Calculations on a free-standing 0.71 nm thick (111) film of scandium trialuminide (Al3Sc) [Pm-3m, cubic] (3 atomic layers, with 3.5 N atoms/nm² adsorbed in an ordered layer on the top face) with RPBE on rescaled r2SCAN geometries (remark: not checked against measurements) yield an E_ads per N atom (vs. ½ N2, negative = exothermic, ZPE excluded) of -0.94 eV.